{"compound": "monoclinic O3 Rb2 Te1", "space_group": "P21/c", "method": "r²SCAN+rVV10", "magnetization M [μB per atom]": 0.00}